formula; space group; system; experimental value; theory; remark; result
orthorhombic Ag3Fe; Pmm2, #25; -; -; DFT-PBE; doubtful; mean Fermi velocity ⟨v_F⟩ 3.235 10⁵ m/s
RbNaLi2Cl6; Pmm2; at 4.5 GPa; -; PBE+D3; -; volume per atom 20.3 Å³ per atom
hexagonal ZrC; P63mc, #186; -; -; HSE06@PBE; -; calculated band gap 1.30 eV
tetragonal HfGeSi2O8; I-4m2, #119; biaxial ε_∥ = -1%, (001) plane; -; DFT-PBEsol; -; lattice strain perpendicular to the (001) planes 0.753 %
hexagonal ZrP; P63/mmc, #194; -; -; TPSS; doubtful: the average over energy may be far from the value at the Fermi level itself, and can even change the other way; average DOS within approximately ±0.2 eV of the Fermi level 0.276 states/eV per atom
gamma-Y2Si2O7; P21/c; -; -; SevenNet-0 (machine-learned potential); -; ΔE relative to C2/m 0.60 meV per atom
monoclinic SnZr5N6; C2/m, #12; -; -; PET-OMat-S (machine-learned potential); -; B_0 189 GPa
monoclinic ZnHg2Te3; C2, #5; -; -; PBE+D3(BJ); doubtful: it includes the strain energy of another functional's geometry; formation energy from the elements -0.16 eV/atom
Ti3IrSi4; Pm; -; -; DFT-PBE; -; average DOS within approximately ±0.2 eV of the Fermi level 0.548 states/eV per atom
tetragonal ordered BaSe0.5S0.5; P4/mmm, #123; biaxial ε_∥ = +3.6%, (001) plane; -; rev-vdW-DF2; without LO-TO splitting; maximum zone-center phonon frequency (no LO-TO splitting) 160 cm-1
NiCuSn2; Pnnm; -; -; SevenNet-0 (machine-learned potential); without LO-TO splitting; maximum zone-center phonon frequency (no LO-TO splitting) 229 cm-1
Mo2SSe3; Pmn21; -2.4% biaxial strain in the (001) plane; -; GFN1-xTB (tight binding); doubtful: it relaxed to a cell whose proportions differ from the given one's by over 8%; "directionally averaged hole effective mass (harmonic mean) 1.526 mₑ; total energy per atom referenced to zero strain 11.75 meV per atom; average in-plane normal stress (+ tensile, − compressive) -4.154 GPa"
CdSiO3; Cm; on the lattice of ZnSiO3; -; DFT-PBE; -; CBM effective mass 0.29 mₑ
In2Al2PAs3; R3m; -0.8% biaxial strain in the (11-20) plane; -; DFT-PBEsol; -; "average DOS within approximately ±0.2 eV of the Fermi level 0.446 states/eV per atom; total energy per atom referenced to zero strain 0.972 meV per atom; average in-plane normal stress (+ tensile, − compressive) -0.900 GPa"
wurtzite AgBr; P63mc; -; "AgBr (Fm-3m): Young's modulus = 25.3 GPa; AgBr (rocksalt, Fm-3m): shear modulus = 9 GPa"; DFT-PBEsol; -; "isotropic shear modulus μ (Hill approximation) 3.85 GPa; Young's modulus (Voigt–Reuss–Hill average) 11.15 GPa; single-crystal elastic constant C11 42.83 GPa; single-crystal elastic constant C12 35.49 GPa; single-crystal elastic constant C13 32.73 GPa"
Cd4P6ICl; C2; +0.8% biaxial strain in the (010) plane; -; GLLB-SC; -; directionally averaged hole effective mass (harmonic mean) 0.569 mₑ
CoAuAg2; Pmm2; spins ferromagnetic; -; DFT-PBEsol; -; magnetic moment per atom 0.42 μ_B/atom
α-AlLiO2; R-3m, #166; -; AlLiO2 (phase not stated): formation enthalpy = -1188.7 kJ/mol, or -3.0799 eV/atom (298 K); DFT-PBEsol; -; formation energy from the elements -2.83 eV/atom
tetragonal Ti2PbSrO6; P4/mmm, #123; biaxial ε_∥ = -2%, (001) plane; Pb0.5Sr0.5TiO3 (alloy): optical gap = 3.55 eV (film); DFT-HSE06; -; calculated band gap 3.07 eV
monoclinic SnGe2O6; C2, #5; +2% (010) biaxial strain, out-of-plane dimension fixed; -; DFT-PBEsol; -; "total energy per atom referenced to zero strain 2.316 meV per atom; average in-plane normal stress (+ tensile, − compressive) 1.492 GPa"
rhombohedral ordered Ga0.5In0.5N; R-3m, #166; biaxial ε_∥ = -3.6%, (0001) plane; -; DFT-PBEsol; -; lattice strain perpendicular to the (0001) planes 1.736 %
orthorhombic NbFeO2Se2; Cmmm, #65; -; -; revPBE; not the ground state; "average DOS within approximately ±0.2 eV of the Fermi level 0.637 states/eV per atom; DOS spin polarization near E_F -26.09 %; maximum site-projected spin moment 2.994 Bohr magnetons"
orthorhombic Co2Ge; Pnma, #62; -; -; vdW-DF2; -; "average DOS within approximately ±0.4 eV of the Fermi level 0.983 states/eV per atom; DOS spin polarization near E_F -23.96 %; maximum site-projected spin moment 0.652 Bohr magnetons"
monoclinic Ga2In2P3As; Pm, #6; -; -; PBE+D3; -; directionally averaged hole effective mass (harmonic mean) 0.155 mₑ